β-phase Ga2O3(010) with an amorphous SiO2 overlayer, model's 15 O atoms bonded to two Ga and one Si in the amorphous SiO2 in a stack by PBEsol on HSE06 geometries (remark: atoms' shifts narrowly missed their lab check; one small model of the interface; includes this model's interface dipole) → mean initial-state O 1s binding-energy shift (relative to the mean line inside the β-Ga2O3) 0.48 eV, lowest initial-state O 1s binding-energy shift (relative to the mean line inside the β-Ga2O3) -0.33 eV, highest initial-state O 1s binding-energy shift (relative to the mean line inside the β-Ga2O3) 1.11 eV
gas-phase protolysis Ru(C2H5)Cp(CO)2 + HI → RuCpI(CO)2 + C2H6 by ωB97M-V//ωB97X-D3(BJ) (remark: this method missed its lab check on transition metals' reaction enthalpies) → ΔH of reaction at 298 K -145.7 kJ/mol, Gibbs free energy of reaction at 100 °C and 1 bar -147.6 kJ/mol, Gibbs free energy of reaction at 200 °C and 1 bar -147.7 kJ/mol, Gibbs free energy of reaction at 300 °C and 1 bar -147.6 kJ/mol, Gibbs free energy of reaction at 400 °C and 1 bar -147.3 kJ/mol
a-InGaZnO4 at a low density of 5.53 g/cm³, O atom (bonded to 1 In, 1 Ga and 1 Zn; 3.42 Å from the defect) at interstitial H (charge -1; as a hydroxyl; nearest metals Zn at 2.4 Å, Ga at 2.5 Å, In at 2.5 Å, In at 2.8 Å and Ga at 3.2 Å) by LAK on r2SCAN geometries (remark: such values missed their lab check; a learned potential made the glass; metals trap two of the electrons, and in HSE06 such forms are almost never as stable as charge +1; includes a lasting rearrangement of the glass) → ¹⁷O quadrupole coupling C_Q (eQV_zz/h) -4.60 MHz
hydroxylated monoclinic HfO2 (-111) facet with 2.3 terminal OH and 2.3 μ-OH groups per nm², surface Hf atom (bonded to 6 O, and to F of the adsorbate; 1.6 Å below the adsorbate-free surface's top heavy atom; one of 2 alike) beside intact adsorbed SiF4, surface coverage 0.76 nm⁻² by r2SCAN ΔSCF on r2SCAN+rVV10 geometries (remark: its lab check passed, but had no case like this; its calibration, in a metal, may not carry over; less sure for a transition metal in a compound) → BE(Hf 4f7/2) relative to E_vac of the surface prior to adsorption (single-line experimental calibration) 21.65 eV
P substituting for Co at the coincidence interface of Si-terminated CoSi2(111) with Ta-terminated WC-type TaN(0001), one solute atom per 0.86 nm², with TaN strained -2.2% and -2.2% to fit a 7:12 surface-cell match at 10.9° rotation by PBEsol (remark: not checked against measurements; an idealized interface, with no sites tried inside the TaN) → segregation energy at the most stable site, relative to a substitutional site in bulk CoSi2 (negative = favorable segregation) -0.23 eV
bare Cu(111) surface, reaction [C6H5S]* + RuO4 → [C6H5S]ORuO3* at a full inhibitor layer of benzenethiol (bound by PhSH → C6H5S* + ½ H2; 5.4 per nm²), less one molecule per cell,, surface cell area 1.48 nm² by rev-vdW-DF2//r2SCAN+rVV10 (remark: not checked against measurements) → ΔE_rxn (separated reactants → adsorbed products) -1.31 eV
gas-phase dissociative ionization e⁻ + GaMe(OH) → GaMe + OH⁺ + 2 e⁻ by ωB97M-V//ωB97X-D3(BJ) (remark: not checked against measurements) → 0 K thermochemical limit for the reaction 15.81 eV
P substituting for Al at the Σ9 (221)[1-10] symmetric tilt grain boundary in CsCl-type NiAl, one solute atom per 0.74 nm² by r2SCAN (remark: not checked against measurements; the cut leaves faces that lie above the crystal's plain ones) → Rice-Wang ΔW_sep per solute, most favorable free-surface site on either side of the fracture (< 0 embrittling) -1.21 eV, change in work of separation per area, solute in the most favourable surface site on either side of the fracture -0.26 J m⁻², ΔE_seg,surf vs substitutional site in bulk NiAl, most stable site on either fracture surface, negative if bound -2.24 eV
bare Ru(0001) surface, reaction [C2H3O2]* + Ti(NMe2)4 → NMe2* + [C2H3O2]Ti(NMe2)3* (Ti(NMe2)4 = tetrakis(dimethylamido)titanium) at a full inhibitor layer of acetic acid (bound by AcOH → C2H3O2* + ½ H2; 7.6 per nm²), less one molecule per cell,, supercell area 1.57 nm², p_gas = 10 Pa by transition-state theory on optB88-vdW//r2SCAN+rVV10 (remark: not checked against measurements; a chelated product may be lower; a product has no bond to the surface, and might desorb; the product can fall back, so it assumes a further step that takes 1 s; with estimated vibrations) → log10 of the site-normalized net reaction rate in s⁻¹ at 150 °C, with competing channels neglected -26.7, log10 of the site-normalized net reaction rate in s⁻¹ at 250 °C, with competing channels neglected -22.9, log10 of the site-normalized net reaction rate in s⁻¹ at 350 °C, with competing channels neglected -21.6
amorphous Al2O3 with 7.2 OH per nm², reaction [C5H7O2]* + Mo(cht)(CO)3 → [C5H7O2]Mo(cht)(CO)2* + CO (Mo(cht)(CO)3 = tricarbonyl(cycloheptatriene)molybdenum) at a full inhibitor layer of acetylacetone (enol) (bound by Hacac + OH* → C5H7O2* + H2O; 3.6 per nm²), less one molecule per cell,, 1.11 nm² cell, gas at 10 Pa by transition-state theory on ωB97M-V//r2SCAN+rVV10 (remark: not checked against measurements; a lower path may exist; from a constrained structure, not a true saddle; one patch of a glass that a learned potential made; the slab has a lower form; the top may be a constrained point on the way into the layer; with estimated vibrations) → log10 of the first-order rate constant for reaction of the adsorbed species, in s⁻¹, at 250 °C -16.4
clean AlN(10-10) surface with an adsorbed Pt_6 cluster, most stable cluster geometry obtained, surface reaction not included by HSE06+D3(BJ)//r2SCAN+rVV10 (remark: the same calculation in r2SCAN+rVV10 missed its lab check; a larger cell may hold a lower, longer shape) → per-atom dissociation energy of the supported cluster into isolated adatoms 0.75 eV, energy released per atom on forming the adsorbed cluster from free gas-phase atoms (positive if exothermic) 4.81 eV, E_frag (4 + 2 atoms, fragments adsorbed) 1.87 eV
HfZrO4 [Pc], Mg on Hf's site next to N on O's site, polar orthorhombic phase, Hf and Zr in alternate (001) planes, charge -1, on the O site with 2 Hf at 2.04 to 2.14 Å and 1 Zr at 2.17 Å by r2SCAN → Q_O (Bader, single atom at r = 1.3 Å from the defect centre) -0.95 e, Q_O (Bader, single atom at r = 2.2 Å from the defect centre) -1.38 e, Q_O (Bader, single atom at r = 2.4 Å from the defect centre) -1.32 e, Q_O (Bader, single atom at r = 2.6 Å from the defect centre) -1.37 e, Q_Zr (Bader, single atom at r = 2.7 Å from the defect centre) 2.63 e, Q_Hf (Bader, single atom at r = 2.9 Å from the defect centre) 2.60 e
hydroxylated α-cristobalite SiO2(101) (single silanols, 4.9 OH/nm²), N atom (in H4NSi; bonded to 2 H and Si; accepting an H bond from O) of the adsorbed product of the step O-SiH2(NEt2)* + NH3 → O-SiH2(NH2)* + HNEt2 (earlier: SiH2(NEt2)2 binds at O-H and loses NEt2 as HNEt2), surface coverage 0.61 nm⁻² by r2SCAN ΔSCF on r2SCAN+rVV10 geometries (remark: its lab check passed, but had no case like this; the product may have lower forms) → BE(N 1s) relative to E_vac of the surface prior to adsorption (single-line experimental calibration) 404.89 eV
bare W(110), C atom (bonded to H, O and 2 C) of intact adsorbed iPrOH, coverage 0.88 per nm² by r2SCAN+rVV10 → d_C-H 1.09 Å, d_C-O 1.47 Å, bond distance R(C–C) 1.51 Å, z − z(top heavy atom of the adsorbate-free surface) 3.4 Å
electron-attachment-induced cleavage of vapor-phase WSF2 into neutral WSF and the atomic fluorine anion by PBE0-D3(BJ)//ωB97X-D3(BJ) (remark: not checked against measurements) → 0 K thermochemical limit for the reaction 2.61 eV
aqueous cleavage of the In-O bond of In(OH)2(H2O)-OZn(OH)(H2O)2 (a cluster model of an oxide of In, Ga, Zn or Sn, such as IGZO or ITO) by H3PO4, microsolvated by 3 additional H2O, etchant at 1 M, associative route (new group binds the metal first), not the lowest identified by LC-ωPBE-D3(BJ)/SMD//B3LYP-D4 (remark: this method missed its lab check; the vibrations don't confirm a saddle; the metal has fewer neighbors than in many solids, so may react far more easily than its film; the metal may hold too few waters; ωB97M-V's barriers on metals are below measured ones; forms with a further bridge, which can be much lower, were left out) → Gibbs free energy barrier at 25 °C (largest rise from the reactants or any preceding minimum) 26.1 kJ/mol